Calculated properties

crystal  case  theory  remark  result
amorphous Ga-Zn-O with Ga:Zn = 1:5  Zn atom (bonded to 4 O; 2.73 Å from the defect) at interstitial H (charge +1; as a hydroxyl; nearest metals Zn at 2.3 Å, Zn at 2.4 Å, Zn at 2.5 Å, Zn at 2.7 Å and Zn at 3.0 Å)  r²SCAN  not checked against measurements; a learned potential made the glass; without the cell's charged background, about 0.2 eV higher per unit of positive charge; with the core hole its sign may differ  initial-state zinc 1s core-electron binding energy minus its mean value in the film without defects 0.08 eV; initial-state Zn 1s core-level binding energy shift relative to the same atom in the defect-free structure 0.17 eV
adsorbed SiCl + adsorbed H → adsorbed HCl + adsorbed Si over Cu(111)  -  harmonic transition-state theory on RPBE//rev-vdW-DF2  only an estimate, as no saddle converged  base-10 logarithm of the per-site forward rate constant in s⁻¹ at 200 °C and unit coverages -3.7; base-10 logarithm of the per-site forward rate constant in s⁻¹ at 300 °C and unit coverages -0.7; base-10 logarithm of the per-site forward rate constant in s⁻¹ at 400 °C and unit coverages 1.4; log10 kb (s⁻¹ per site, unit coverages) at 300 °C 9.4